CdGe$_{2}$I$_{6}$ (P$\bar{3}$m1), +2.25% shear strain between [11-20] and [1-100] / rev-vdW-DF2 / CBM effective mass 0.63 m₀
Hf$_{2}$PbBaO$_{6}$ (Cm) / GGA-PBEsol (remark: doubtful: it relaxed to a cell whose proportions differ from the given one's by over 8%) / CBM effective mass 0.95 m₀
MoWSSe$_{3}$ (P3m1), +1% uniaxial strain along [11-20] / DFT-LDA (remark: doubtful) / CBM effective mass 0.55 m₀
Al$_{2}$LuLaO$_{6}$ (P4/mmm), at 5 GPa / r2SCAN meta-GGA / CBM effective mass 0.50 m₀
AlGaAsSb (I2$_{1}$2$_{1}$2$_{1}$) / GGA-PBEsol (remark: doubtful) / CBM effective mass 0.12 m₀
Ge$_{2}$Bi$_{2}$Te$_{5}$ (Cm) / GGA-PBEsol (remark: doubtful: the gap is so narrow that the bands may be inverted) / CBM effective mass 0.13 m₀
Ba2ScTaO6 (Pmm2), -1.5% uniaxial strain along [100] / GGA-PBEsol / CBM effective mass 0.53 m₀
disodium carbonate (C2/m), +0.75% biaxial strain in the (001) plane / PBEsol+D3(BJ) / CBM effective mass 0.62 m₀
GeSiN2O (P21), +3% biaxial strain in the (100) plane, other dimensions held / GLLB-SC / CBM effective mass 0.41 m₀
open-framework elemental silicon (Si24), -3.6% uniaxial strain along [010], other dimensions held / SCC-DFTB (tight binding) / CBM effective mass 0.42 m₀; vs lab value: unstrained Si (phase not stated): electron mass = 0.19 m_e (lowest value of the anisotropic mass)
SnMg$_{3}$Ge$_{2}$Si$_{2}$N$_{8}$ (P1) / GGA-PBEsol (remark: doubtful) / CBM effective mass 1.28 m₀
PbZnS$_{2}$ (Pmmn) / GLLB-SC (remark: doubtful) / CBM effective mass 0.31 m₀